MgMo2Se7 (P21/c)
functional: r2SCAN+rVV10
magnetic moment per atom: 0.0 Bohr magnetons per atom

Y2CrO6 (P-1)
functional: r²SCAN
crystal density: 4.76 g cm⁻³
cohesive energy: 6.22 eV atom⁻¹

NbFe₁₂Co₃Be₃₂ (I4̄m2)
functional: r²SCAN
crystal density: 4.81 g cm⁻³
energy relative to competing phases: 18 meV per atom
cohesive energy: 4.34 eV atom⁻¹
Fermi-level density of states: 0.27 per eV per atom

CaIn₂ (Imma)
functional: r²SCAN
magnetic moment per atom: 0.0 Bohr magnetons per atom

V(AsO₄)F (P2/c)
functional: r2SCAN+U+rVV10
E_f: -2.0 eV atom⁻¹

gallium monoxide (GaO) (Pnnm)
functional: r2SCAN+rVV10
average volume per atom: 14 Å³/atom

Y₃FeNi (C2/m), double counting: fixed, bands: r2scan, kelvin: 600
functional: r2SCAN+DMFT at 600 K with a fixed double counting, paramagnetic
band gap of the paramagnetic state from DMFT: 0.0 eV
DMFT quasiparticle mass enhancement m*/m_b: 1.17
Sommerfeld coefficient γ per formula unit from DMFT: 16.8 mJ/(mol K²)
maximum persistent local moment μ_loc (one Cartesian component, paramagnetic DMFT): 0.36 Bohr magnetons
max. local √⟨m_z²⟩ (DMFT): 1.79 Bohr magnetons

FeMoF6 (Pmn21)
functional: r2SCAN+U
bulk modulus K: 30 GPa